Simulation summary

WMo₅N₆ (C2/m) by GGA-PBEsol → softest optical mode frequency at q = 0 (negative if unstable) 119.6 cm^-1
PbSiCSn (Pmn2₁) by MACE-MPA-0 (machine-learned potential) → softest optical mode frequency at q = 0 (negative if unstable) 26.34 cm^-1
MgZn₆O₇ (C2/m) by GGA-PBEsol → softest optical mode frequency at q = 0 (negative if unstable) 117.3 cm^-1
Ti2N2ClBr (Pmm2), -0.75% biaxial strain in the (001) plane by MACE-MPA-0+D3(BJ) (machine-learned potential) → softest optical mode frequency at q = 0 (negative if unstable) 80.60 cm^-1
Ti2SiGe (P2/m), +3% biaxial strain in the (001) plane, other dimensions held by GGA-PBE → softest optical mode frequency at q = 0 (negative if unstable) 58.28 cm^-1
TiNbN₂ (C2/m) by AM05 → softest optical mode frequency at q = 0 (negative if unstable) 127.1 cm^-1
PbZrO₃ (P4mm), -2% (001) biaxial strain by PET-MAD-S 1.6 (machine-learned potential) → softest optical mode frequency at q = 0 (negative if unstable) -40.92 cm^-1
KYAg₈ (C2/m) by PET-OMAD-S (machine-learned potential) → softest optical mode frequency at q = 0 (negative if unstable) 39.36 cm^-1
Mg2Hg4S3Se3 (P3m1) by PET-MAD-S 1.6 (machine-learned potential) → softest optical mode frequency at q = 0 (negative if unstable) 18.29 cm^-1
rutile-type SiO₂ by GGA-PBEsol → softest optical mode frequency at q = 0 (negative if unstable) 216.9 cm^-1, direction-averaged optical dielectric constant 3.466, polarization-averaged long-wavelength refractive index 1.862, Δn (n_e − n_o) 0.048 [measured: refractive index = 1.81 (stishovite, at 589 nm, mean over directions), size of the birefringence = 0.027 (stishovite, at 589 nm, uniaxial positive); SiO2 (α-quartz, P3121): electronic permittivity = 2.4]
HfNbAs4 (Cm) by PET-OMat-S (machine-learned potential) → softest optical mode frequency at q = 0 (negative if unstable) 87.42 cm^-1
cubic Na₂S, (001) plane strained biaxially by +1.6%, remaining dimensions unchanged by RPBE → softest optical mode frequency at q = 0 (negative if unstable) 175.4 cm^-1